First-principles data

1. ZrRu6P4 in P-6m2: LAK average DOS within approximately ±0.4 eV of the Fermi level 0.355 states/eV per atom